Relaxed structures from a DFT study of a Ge dangling bond (backed by three Ge) near the interface of GeO2 on Ge(001)

They can include metastable forms and reference structures, such as a clean host or a free molecule. Learned potentials proposed many of the starting structures, and made any amorphous part.

A reaction's end (Ge124H7O64, net moment 1 μB), relaxed in HSE06:
195
Lattice="11.3532 0 0 0 11.3532 0 0.4811 -0.3806 28.5721" pbc="T T T"
O 1.72 4.202 0.072
H 4.31 9.32 0.081
O 5.06 4.779 0.157
O 5.835 0.476 0.584
O 8.619 8.244 0.812
O 3.473 2.543 0.983
Ge 7.214 1.335 1.314
Ge 2.024 7.415 1.296
Ge 9.796 9.479 1.357
Ge 2.045 1.612 1.509
Ge 10.229 4.344 1.511
Ge 3.868 9.152 1.519
Ge 4.344 3.984 1.568
Ge 7.488 7.116 1.651
Ge 2.944 5.595 2.725
Ge 0.213 8.38 2.695
Ge 8.625 11.191 2.672
Ge 0.238 2.756 2.755
Ge 3.061 11.13 2.774
Ge 5.978 2.767 2.876
Ge 5.76 8.335 2.864
Ge 8.79 5.589 3.004
Ge 10.116 1.255 4.095
Ge 4.523 1.235 4.179
Ge 1.579 4.189 4.218
Ge 1.546 9.835 4.202
Ge 7.208 9.848 4.183
Ge 7.328 4.149 4.337
Ge 4.413 6.868 4.263
Ge 10.239 7.026 4.288
Ge 3.052 2.708 5.546
Ge 8.765 2.672 5.621
Ge 2.997 8.381 5.599
Ge 8.696 8.443 5.58
Ge 0.136 11.235 5.613
Ge 5.843 5.523 5.708
Ge 0.227 5.57 5.707
Ge 5.881 11.238 5.681
Ge 1.596 1.32 6.98
Ge 7.289 7.011 7.017
Ge 4.426 9.8 7.03
Ge 7.319 1.298 7.068
Ge 4.424 4.087 7.075
Ge 10.137 4.124 7.058
Ge 1.634 6.986 7.098
Ge 10.084 9.83 7.061
Ge 3.001 -0.108 8.404
Ge 8.691 5.571 8.419
Ge 8.701 -0.112 8.509
Ge 0.213 2.717 8.46
Ge 5.875 2.699 8.471
Ge 3.037 5.544 8.497
Ge 0.167 8.398 8.461
Ge 5.865 8.402 8.454
Ge 7.284 4.169 9.847
Ge 1.607 9.827 9.842
Ge 4.415 1.286 9.853
Ge 10.149 1.31 9.895
Ge 1.604 4.127 9.911
Ge 4.47 6.977 9.891
Ge 10.093 6.969 9.871
Ge 7.259 9.819 9.906
Ge 0.215 -0.135 11.287
Ge 5.793 -0.125 11.29
Ge 3.041 2.705 11.314
Ge 8.724 2.784 11.251
Ge 5.868 5.542 11.303
Ge 11.514 5.558 11.288
Ge 3.037 8.43 11.264
Ge 8.683 8.386 11.307
Ge 7.219 1.391 12.574
Ge 1.604 7.006 12.642
Ge 1.643 1.248 12.726
Ge 4.44 4.148 12.743
Ge 10.12 4.155 12.749
Ge 7.252 6.967 12.73
Ge 10.145 9.805 12.692
Ge 4.397 9.828 12.774
Ge 8.64 -0.035 13.889
Ge 5.869 2.716 14.144
Ge 11.585 2.68 14.086
Ge 2.98 5.601 14.087
Ge 0.245 8.383 14.131
Ge 5.798 8.364 14.149
Ge 8.696 5.601 14.161
Ge 3.005 -0.124 14.278
Ge 7.324 9.865 15.313
Ge 10.073 1.25 15.375
Ge 1.636 4.119 15.492
Ge 4.533 1.264 15.647
Ge 7.273 4.166 15.559
Ge 4.287 7.022 15.619
Ge 10.192 6.966 15.565
Ge 1.564 9.775 15.728
Ge 9.183 8.955 16.566
Ge 10.904 10.777 16.734
Ge 8.952 2.883 16.785
Ge 6.032 -0.224 16.903
Ge 3.347 3.034 16.905
Ge 11.357 5.261 16.89
Ge 5.654 5.455 16.875
O 10.108 4.089 17.31
Ge 2.96 8.4 17.274
O 4.508 4.246 17.497
H 6.921 0.623 17.81
H 0.6 5.629 18.229
O 6.407 6.411 18.174
O 8.423 8.839 18.172
O 8.448 2.156 18.324
O 10.831 0.158 18.363
O 2.551 2.462 18.379
Ge 4.704 9.726 18.389
O 2.099 7.428 18.559
O 10.681 7.506 19.314
O 3.96 11.06 19.279
O 6.739 3.895 19.563
O 5.522 8.725 19.605
Ge 6.377 7.214 19.725
Ge 9.208 8.409 19.662
O 1.117 9.723 19.658
Ge 8.233 3.002 19.823
Ge 0.962 7.993 19.773
Ge 11.107 10.786 19.916
Ge 2.62 2.969 20.042
O 9.632 3.961 20.181
O 3.845 4.184 20.265
O 1.118 3.74 20.437
O 7.97 7.475 20.433
O 9.743 9.847 20.507
Ge 5.501 4.416 20.7
Ge 3.966 0.226 20.928
O 5.656 6.138 20.914
O 11.578 0.68 21.003
O 2.906 1.592 21.065
O 8.01 1.909 21.161
Ge 10.966 3.873 21.291
O 5.589 0.682 21.371
O 1.215 7.585 21.449
O 3.463 10.261 21.94
Ge 6.547 1.924 22.115
O 10.891 5.409 22.06
O 5.856 3.528 22.159
O 10.732 2.725 22.576
O 5.607 8.42 22.581
Ge 11.303 1.085 22.675
Ge 0.385 6.739 22.743
Ge 4.374 9.511 23.215
O 10.162 -0.052 23.277
O 7.636 6.419 23.631
O 10.39 7.546 23.563
O 1.329 1.056 23.747
O 3.4 2.934 23.662
Ge 6.048 7.161 23.735
O 6.922 1.566 23.76
O 1.654 6.285 23.85
O 4.604 6.136 23.932
H 3.905 3.67 24.02
O 3.199 8.627 24.155
O 5.005 10.821 24.18
Ge 9.165 6.712 24.525
Ge 3.13 6.928 24.542
O 7.904 10.404 24.545
Ge 6.535 0.125 24.649
Ge 2.111 2.325 24.65
Ge 9.489 -0.24 24.883
O 1.014 3.637 24.976
O 9.943 5.212 24.995
O 5.985 8.181 25.162
H 9.431 1.061 25.655
O 10.33 9.844 25.709
Ge 11.12 4.351 25.942
O 8.678 7.584 25.966
O 2.811 1.667 26.118
O 6.43 0.657 26.308
O 3.013 6.6 26.257
O 1.601 10.423 26.383
Ge 7.053 7.968 26.505
O 10.347 3.018 26.773
O 0.553 7.883 26.83
Ge 11.528 9.568 26.909
Ge 2.68 0.223 27.087
O 0.589 5.281 27.202
O 6.381 6.574 27.294
Ge 1.685 6.692 27.422
O 4.195 10.763 27.403
O 6.875 9.416 27.455
Ge 5.936 10.907 27.554
O 8.144 4.356 27.672
H 2.746 3.266 28.079
H 1.523 4.209 28.064
Ge 9.348 3.196 28.22
O 8.584 1.63 28.508
Ge 6.965 5.398 28.452
O 10.929 9.935 28.508
O 1.864 0.662 28.557

A reaction's end (Ge124H7O64, net moment 1 μB), relaxed in HSE06:
195
Lattice="11.3532 0 0 0 11.3532 0 0.4811 -0.3806 28.5721" pbc="T T T"
H 4.357 9.328 0.106
O 4.927 4.917 0.174
H 0.184 5.295 0.153
O 5.798 0.542 0.581
O 8.543 8.275 0.836
O 3.14 2.828 0.88
O 0.025 5.427 1.112
Ge 7.203 1.337 1.33
Ge 2.034 7.439 1.309
Ge 9.765 9.478 1.35
Ge 1.962 1.638 1.481
Ge 3.859 9.173 1.527
Ge 4.249 4.041 1.552
Ge 10.112 4.275 1.633
Ge 7.442 7.108 1.662
Ge 0.199 8.39 2.671
Ge 3.052 11.176 2.745
Ge 8.592 11.176 2.689
Ge 0.154 2.679 2.819
Ge 5.908 2.785 2.831
Ge 2.911 5.637 2.781
Ge 5.726 8.338 2.882
Ge 8.712 5.608 3.072
Ge 10.049 1.219 4.153
Ge 4.488 1.261 4.178
Ge 1.522 4.185 4.21
Ge 7.178 9.839 4.196
Ge 1.514 9.872 4.172
Ge 7.239 4.154 4.343
Ge 4.382 6.894 4.3
Ge 10.223 7.045 4.286
Ge 3.009 2.724 5.545
Ge 8.695 2.679 5.629
Ge 2.953 8.416 5.597
Ge 8.675 8.447 5.589
Ge 0.105 11.224 5.635
Ge 5.796 5.533 5.737
Ge 0.187 5.571 5.709
Ge 5.846 11.248 5.675
Ge 1.564 1.326 6.982
Ge 7.265 7.015 7.023
Ge 4.392 9.815 7.032
Ge 7.274 1.298 7.081
Ge 4.38 4.091 7.088
Ge 10.089 4.13 7.053
Ge 1.6 6.995 7.09
Ge 10.058 9.824 7.08
Ge 2.97 -0.097 8.41
Ge 8.66 5.575 8.428
Ge 5.836 8.412 8.45
Ge 8.671 -0.109 8.514
Ge 0.176 2.724 8.453
Ge 5.836 2.703 8.481
Ge 3 5.557 8.5
Ge 11.492 8.393 8.472
Ge 1.582 9.829 9.842
Ge 4.383 1.291 9.863
Ge 10.121 1.315 9.895
Ge 1.569 4.133 9.907
Ge 7.253 4.17 9.851
Ge 4.445 6.984 9.889
Ge 10.065 6.968 9.88
Ge 7.23 9.822 9.909
Ge 0.192 -0.131 11.283
Ge 5.768 -0.121 11.293
Ge 3.009 2.714 11.315
Ge 8.698 2.786 11.252
Ge 5.842 5.547 11.302
Ge 11.486 5.558 11.293
Ge 3.016 8.435 11.264
Ge 8.656 8.39 11.31
Ge 7.195 1.393 12.575
Ge 1.584 7.006 12.637
Ge 1.619 1.25 12.725
Ge 4.416 4.153 12.742
Ge 7.229 6.967 12.731
Ge 10.125 9.809 12.688
Ge 10.096 4.154 12.751
Ge 4.376 9.83 12.776
Ge 8.623 -0.032 13.886
Ge 5.847 2.721 14.142
Ge 11.564 2.681 14.086
Ge 2.96 5.606 14.087
Ge 5.778 8.366 14.149
Ge 11.584 8.385 14.122
Ge 8.674 5.6 14.16
Ge 2.986 -0.12 14.276
Ge 7.313 9.861 15.307
Ge 10.056 1.249 15.374
Ge 1.623 4.117 15.488
Ge 4.516 1.265 15.646
Ge 7.256 4.165 15.561
Ge 4.271 7.022 15.618
Ge 10.18 6.964 15.552
Ge 1.553 9.77 15.723
Ge 9.173 8.947 16.556
Ge 10.891 10.767 16.716
Ge 8.94 2.885 16.786
Ge 6.028 -0.22 16.891
Ge 3.334 3.036 16.906
Ge 11.347 5.264 16.882
Ge 5.639 5.458 16.873
O 10.09 4.101 17.3
Ge 2.954 8.401 17.276
O 4.498 4.245 17.495
H 6.916 0.631 17.798
H 0.59 5.638 18.219
O 6.386 6.425 18.166
O 8.431 8.819 18.169
O 10.827 0.138 18.348
O 8.458 2.172 18.337
O 2.533 2.478 18.381
Ge 4.705 9.732 18.378
O 2.103 7.42 18.56
O 3.984 11.094 19.248
O 10.689 7.482 19.339
O 6.76 3.925 19.574
O 5.525 8.74 19.601
Ge 6.37 7.222 19.722
Ge 9.213 8.39 19.661
O 1.119 9.706 19.665
Ge 8.258 3.036 19.829
Ge 0.972 7.975 19.784
Ge 11.105 10.77 19.899
Ge 2.628 2.977 20.046
O 9.653 4.006 20.186
O 3.865 4.178 20.267
O 7.968 7.463 20.427
O 1.136 3.759 20.456
O 9.742 9.834 20.499
Ge 5.515 4.428 20.711
Ge 4.003 0.251 20.9
O 5.646 6.152 20.913
O 11.569 0.676 20.969
O 2.913 1.592 21.057
O 8.046 1.942 21.167
O 5.621 0.726 21.339
Ge 10.98 3.881 21.305
O 1.254 7.551 21.452
O 3.544 10.254 21.885
Ge 6.582 1.945 22.117
O 10.928 5.386 22.138
O 5.882 3.547 22.173
Ge 11.299 1.069 22.642
O 10.716 2.703 22.551
O 5.72 8.436 22.573
Ge 0.452 6.721 22.775
Ge 4.46 9.523 23.164
O 10.147 -0.048 23.261
O 10.478 7.547 23.61
O 1.35 1.001 23.674
O 3.41 2.907 23.66
O 7.732 6.439 23.685
Ge 6.145 7.19 23.749
O 6.973 1.57 23.756
O 4.701 6.165 23.929
O 1.741 6.277 23.87
H 3.948 3.582 24.084
O 3.261 8.644 24.072
O 5.064 10.836 24.14
Ge 3.223 6.963 24.516
Ge 2.114 2.256 24.613
Ge 9.254 6.738 24.594
O 7.948 10.413 24.603
Ge 6.579 0.137 24.654
Ge 9.554 -0.261 24.892
O 0.939 3.511 24.889
O 10.041 5.271 25.142
O 6.054 8.225 25.163
O 10.437 9.799 25.633
H 9.548 1.019 25.703
Ge 11.242 4.33 25.986
O 8.735 7.632 26.014
O 2.795 1.562 26.058
O 3.142 6.761 26.249
O 6.425 0.672 26.307
Ge 7.097 8.005 26.525
O 1.672 10.264 26.465
O 10.398 3.076 26.87
O 0.52 7.772 26.903
Ge 11.537 9.478 26.915
Ge 2.659 0.183 27.099
O 0.955 5.149 27.136
O 6.421 6.59 27.27
Ge 1.819 6.701 27.406
O 6.889 9.445 27.484
O 4.194 10.781 27.452
Ge 5.932 10.928 27.558
O 7.973 4.209 27.694
Ge 9.307 3.209 28.248
H 9.861 5.996 28.17
O 1.795 0.653 28.537
Ge 6.916 5.397 28.45
O 10.852 9.903 28.465
O 8.648 1.598 28.561
